DFT results

CuBO2 [C2/m] | HSE06 hybrid DFT | lowest optical phonon at the zone centre (negative if imaginary): 115.7 cm⁻¹
LaCuSe2 [Pmma], on the lattice of LaCuS2 | DFT (PBEsol) | density of states within about 0.2 eV of the Fermi level: 0.156 states/eV per atom
orthorhombic HfGeSi₂O₈ [Immm] | r2SCAN meta-GGA | transverse speed of sound in a polycrystal: 4.806 km/s | elastic Debye temperature: 755.4 K
WMo3S4Se2Te2 [P3m1] | r²SCAN+D3(BJ) | volume: 20.2 Å³/atom
rhombohedral Nb₂AuC [R3̄m], +0.5% (101̄0) biaxial strain | r2SCAN meta-GGA | strain normal to the (10-10) plane: -0.435 %
hexagonal AlB₂ [P6/mmm], [112̄0] axis strained uniaxially by -1.2% | DFT-LDA | density of states within about 0.2 eV of the Fermi level: 0.122 states/eV per atom | energy relative to the unstrained cell: 2.280 meV/atom | uniaxial stress, positive in tension: -7.392 GPa
Ag4Cu [Immm] | r2SCAN meta-GGA | calculated band gap: 0.00 eV
orthorhombic Ca₂ZnSSe₂ [Cmc2₁] | r2SCAN meta-GGA | lowest optical phonon at the zone centre (negative if imaginary): 69.50 cm⁻¹ | mean electronic relative permittivity: 4.488 | long-wavelength refractive index (mean over directions): 2.118